Computed values

SevenNet-l3i5 (machine-learned potential) run on tetragonal Fe₃Co₂Ni₃ intermetallic [P4mm], (110) facet, slab thickness = 6.9 Å finished: surface energy per unit area = 2.10 J/m^2
HSEsol+SOC run on cubic TaNi₂Al intermetallic [Fm3̄m], (110) facet, slab thickness = 10.5 Å (remark: doubtful: it includes the strain energy of another functional's geometry) finished: surface energy per unit area = 2.39 J/m^2
HSE06 run on cubic TiCu₂Al intermetallic [Fm3̄m], (110) facet, slab thickness = 4.2 Å (remark: doubtful: it includes the strain energy of another functional's geometry) finished: surface energy per unit area = 1.81 J/m^2
r2SCAN run on orthorhombic rubidium palladium sulfide Rb₂Pd₃S₄ [Fddd], (010) facet, slab thickness = 8.0 Å finished: surface energy per unit area = 0.89 J/m^2
PBEsol run on monoclinic Pt₄CuSn intermetallic [C2/m], (100) facet, slab thickness = 8.8 Å finished: surface energy per unit area = 1.55 J/m^2
AM05 run on tetragonal yttrium bismuth selenide YBiSe [P4/nmm], (100) facet, slab thickness = 8.4 Å (remark: doubtful: it includes the strain energy of another functional's geometry) finished: surface energy per unit area = 0.43 J/m^2
MACE-MPA-0 (machine-learned potential) run on tetragonal TiGeO₄ [I4̄m2], (100) facet, slab thickness = 9.3 Å finished: surface energy per unit area = 0.84 J/m^2
EAM (force field) run on Zr4NiAg [P4/mcc], (101) surface, 6.2 Å film finished: surface energy per unit area = 1.60 J/m^2
r2SCAN run on HfZrO [P3m1], (11-20) surface, 4.8 Å film finished: surface energy per unit area = 1.97 J/m^2
SevenNet-0+D3(BJ) (machine-learned potential) run on tetragonal ordered Hf₀.₅Ti₀.₅B₂ [I4̄m2], (100) facet, slab thickness = 9.5 Å finished: surface energy per unit area = 3.83 J/m^2
rev-vdW-DF2 run on orthorhombic SrIn₂Bi intermetallic [Pmmn], (100) facet, slab thickness = 9.7 Å (remark: doubtful: it includes the strain energy of another functional's geometry) finished: surface energy per unit area = 0.51 J/m^2
r2SCAN run on monoclinic FeSbTe [P2₁/c], (001) facet, slab thickness = 5.9 Å (remark: doubtful: it includes the strain energy of another functional's geometry) finished: surface energy per unit area = 0.44 J/m^2
r2SCAN run on monoclinic palladium selenide Pd₅Se [C2/m], (100) facet, slab thickness = 7.7 Å finished: surface energy per unit area = 0.67 J/m^2
LDA run on Ta2Ru3 [I4/mmm], (110) surface, 4.5 Å film (remark: doubtful: it includes the strain energy of another functional's geometry) finished: surface energy per unit area = 2.70 J/m^2
HSE06 run on orthorhombic niobium nickel boride NbNiB₂ [Pnma], (001) facet, slab thickness = 4.1 Å (remark: doubtful: it includes the strain energy of another functional's geometry) finished: surface energy per unit area = 3.09 J/m^2
r2SCAN run on orthorhombic hafnium zirconium vanadium nitride HfZrVN₃ [Imm2], (010) facet, slab thickness = 4.4 Å finished: surface energy per unit area = 1.57 J/m^2
r2SCAN run on TaNb2VN4 [P-6m2], (11-20) surface, 7.2 Å film (remark: doubtful: it includes the strain energy of another functional's geometry) finished: surface energy per unit area = 3.01 J/m^2
optPBE-vdW run on IrSi [P21/c], (100) surface, 12.6 Å film finished: surface energy per unit area = 1.69 J/m^2
r2SCAN run on tetragonal ordered Cd₀.₄Zn₀.₆Se [I4̄m2], (100) facet, slab thickness = 8.2 Å finished: surface energy per unit area = 0.38 J/m^2
HSE06 run on CaAg2SnS4 [I-42m], (100) surface, 9.2 Å film finished: surface energy per unit area = 0.64 J/m^2
r2SCAN run on Cu2GeSeTe2 [Imm2], (100) surface, 8.5 Å film finished: surface energy per unit area = 0.36 J/m^2
HSE06 run on α-CeC₂, (110) facet, slab thickness = 10.5 Å (remark: doubtful: it includes the strain energy of another functional's geometry) finished: surface energy per unit area = 0.75 J/m^2
PBEsol run on Y5Au4Al [P4/mmm], (110) surface, 5.0 Å film finished: surface energy per unit area = 1.14 J/m^2
LDA run on tetragonal ordered Ba₀.₈Ca₀.₂F₂ [I4/m], (101) facet, slab thickness = 10.2 Å (remark: doubtful: it includes the strain energy of another functional's geometry) finished: surface energy per unit area = 0.79 J/m^2
PBEsol run on CaPtH4 [Immm], (100) surface, 11.6 Å film finished: surface energy per unit area = 0.61 J/m^2
PBEsol+D3(BJ) run on monoclinic MgCd₃SSe₃ [Cm], (010) facet, slab thickness = 10.6 Å (remark: doubtful: it includes the strain energy of another functional's geometry) finished: surface energy per unit area = 0.62 J/m^2
r2SCAN run on rhombohedral La₄InGa₂ intermetallic [R3̄m], (101̄1) facet, slab thickness = 13.4 Å finished: surface energy per unit area = 0.85 J/m^2
r2SCAN run on rhombohedral cadmium tin selenide CdSn₃Se₄ [R3̄m], (101̄0) facet, slab thickness = 4.8 Å finished: surface energy per unit area = 0.22 J/m^2
HSE06 run on orthorhombic ordered CdS₀.₆Se₀.₄ [Imm2], (010) facet, slab thickness = 10.5 Å finished: surface energy per unit area = 0.33 J/m^2
MACE-MPA-0 (machine-learned potential) run on Ba2As [Fm-3m], (110) surface, 13.6 Å film finished: surface energy per unit area = 0.31 J/m^2
LDA run on orthorhombic Cd₃Zn₂Se₂Te₃ [Imm2], (100) facet, slab thickness = 8.7 Å (remark: doubtful: it includes the strain energy of another functional's geometry) finished: surface energy per unit area = 0.35 J/m^2
PBEsol run on tetragonal strontium nickel hydride Sr₂NiH₅ [I4mm], (100) facet, slab thickness = 5.2 Å finished: surface energy per unit area = 0.73 J/m^2